{"formula": "orthorhombic TiRh", "sg": "Cmmm", "xc": "DFT (r2SCAN)", "bulk resistivity at room temperature [μΩ·cm]": 36.5}
{"formula": "monoclinic SrSn5Te6", "sg": "C2/m", "xc": "DFT (r2SCAN)", "mean atomic volume [Å3/atom]": 33.5}
{"formula": "CoAs", "sg": "Pnma", "xc": "hybrid DFT (HSE06)", "density of states N(E) averaged over approximately E_F ± 0.4 eV [states/eV per atom]": 0.334, "ω_max(Γ) of the simulation cell [1/cm]": 315.4}
{"formula": "W3Mo5", "sg": "Im-3m", "xc": "optB88-vdW", "ΔH_f [eV per atom]": 0.00}
{"formula": "CdZn4Se5", "sg": "R3m", "xc": "DFT-LDA", "remark": "doubtful: it includes the strain energy of another functional's geometry", "ΔH_f [eV per atom]": -0.61}
{"formula": "hexagonal Ni2B", "sg": "P63/mmc", "xc": "DFT (r2SCAN)", "remark": "without LO-TO splitting", "highest optical phonon frequency at Γ [1/cm]": 668}
{"formula": "rhombohedral MnRu4Ga3", "sg": "R-3m", "case": "on the lattice of MnCo4Ga3", "xc": "DFT (r2SCAN)", "remark": "without LO-TO splitting", "highest optical phonon frequency at Γ [1/cm]": 317}
{"formula": "zinc-blende BeSe", "case": "-0.8% biaxial strain in the (110) plane", "xc": "DFT (PBEsol)", "calculated bandgap energy [eV]": 2.36, "measured": "unstrained BeSe (F-43m): band gap 4.2 eV"}
{"formula": "monoclinic InGa2BSb4", "sg": "Pm", "case": "+3% biaxial strain in the (001) plane, other dimensions held", "xc": "DFT (r2SCAN)", "remark": "doubtful: the average over energy may be far from the value at the Fermi level itself, and can even change the other way", "density of states N(E) averaged over approximately E_F ± 0.2 eV [states/eV per atom]": 0.052}
{"formula": "HfAu2Ga", "sg": "P4/mmm", "xc": "DFT (PBEsol)", "density of states N(E) averaged over approximately E_F ± 0.2 eV [states/eV per atom]": 0.618, "mean Fermi speed [10⁵ m/s]": 5.614, "direction-averaged Drude plasma frequency [eV]": 6.314, "ħω_p,ab [eV]": 6.870, "Drude plasma energy ħω_p along the c axis [eV]": 5.021, "directionally averaged resistivity–mean free path product [10⁻¹⁶ Ω m²]": 8.683}
{"formula": "NbVC", "sg": "I-42d", "xc": "optB88-vdW", "density of states N(E) averaged over approximately E_F ± 0.4 eV [states/eV per atom]": 0.689}
{"formula": "Ta2Rh", "sg": "I4/mcm", "xc": "DFT (r2SCAN)", "density [g/cm3]": 15.16, "⟨d_NN⟩ [Å]": 2.661, "unit cell dimension a [Å]": 6.275, "c [Å]": 5.174, "mean bond length between the Rh site and its 10 nearest neighbours [Å]": 2.675}
{"formula": "orthorhombic Ge2N2O", "sg": "Cmc21", "case": "+3% uniaxial strain along [010]", "xc": "r2SCAN+D3(BJ)-ATM", "wavenumber of the lowest-lying optical phonon at the Brillouin zone centre (negative if imaginary) [1/cm]": 143.6, "direction-averaged optical dielectric constant": 3.836, "static refractive index n(0) averaged over directions": 1.959, "measured": "Ge2N2O (phase not stated): refractive index 1.8 (film, GeO2 layer nitrided by long ammonia anneal)"}
{"formula": "Cu2O", "sg": "Pn-3m", "case": "-1.5% uniaxial strain along [110]", "xc": "hybrid DFT (HSE06)", "calculated lowest direct bandgap [eV]": 2.047, "measured": "unstrained Cu2O (Pn-3m): band gap 2.0 eV (bulk)"}
{"formula": "orthorhombic GaAlNSb", "sg": "Pmn21", "xc": "PBEsol+D4", "mean atomic volume [Å3/atom]": 17.1}
{"formula": "cubic Cu3AsS4", "sg": "P-43m", "case": "+3% biaxial strain in the (111) plane, other dimensions held", "xc": "DFT (PBEsol)", "remark": "without LO-TO splitting", "highest optical phonon frequency at Γ [1/cm]": 302}
{"formula": "tetragonal SrMgAg5", "sg": "I-4m2", "xc": "hybrid DFT (HSE06)", "calculated bandgap energy [eV]": 0.00}
{"formula": "monoclinic ordered SnS0.8Te0.2", "sg": "C2/m", "xc": "DFT (r2SCAN)", "mean bond length between the Sn site and its 6 nearest neighbours [Å]": 2.978}
{"formula": "tetragonal Cs2SnCl4I2", "sg": "I4/mmm", "xc": "DFT-LDA", "m_h* (harmonic average over directions) [m_0]": 0.928}
{"formula": "spinel Ge3N4", "xc": "hybrid DFT (HSE06)", "mean atomic volume [Å3/atom]": 9.8}
{"formula": "InB3P4", "sg": "P-4m2", "xc": "TASK", "calculated bandgap energy [eV]": 0.29}
{"formula": "rhombohedral CsLi2P", "sg": "R-3m", "xc": "QSGW", "calculated bandgap energy [eV]": 2.14}
{"formula": "chalcopyrite-type ZnSiP2", "case": "-1% uniaxial strain along [110]", "xc": "DFT (PBEsol)", "wavenumber of the lowest-lying optical phonon at the Brillouin zone centre (negative if imaginary) [1/cm]": 99.80}
{"formula": "La2PtCuC", "sg": "P4/mmm", "xc": "SevenNet-0 (machine-learned potential)", "bulk modulus B [GPa]": 68}